DFT results

Within HSE06, Cu on Zn's site next to a vacancy of Zn in wurtzite ZnO in P63mc (charge -2, spin 1/2, about Cs symmetry, nucleus: Zn with 4 O at 1.88 to 2.01 Å, 3.16 Å from the atom with the most spin, mean of 2 alike) (remark: the isotropic part lacks core polarization) is found to have a ⁶⁷Zn principal hyperfine coupling constant (smallest in magnitude) of -2.75 MHz, an intermediate-magnitude principal value of the ⁶⁷Zn hyperfine tensor of -2.89 MHz and a largest-magnitude principal value of the ⁶⁷Zn hyperfine tensor of -3.94 MHz.
Within HSE06, the Ga vacancy (VGa) in IGZO (InGaZnO$_4$) in No. 10 (Ga and Zn ordered in rows, charge 0, spin 1/2, about C1 symmetry, nucleus: Zn with 5 O at 1.95 to 2.24 Å, 2.94 Å from the atom with the most spin) (remark: the state is in doubt; the isotropic part lacks core polarization) is found to have a ⁶⁷Zn principal hyperfine coupling constant (smallest in magnitude) of -5.70 MHz, an intermediate-magnitude principal value of the ⁶⁷Zn hyperfine tensor of -6.22 MHz and a largest-magnitude principal value of the ⁶⁷Zn hyperfine tensor of -7.19 MHz.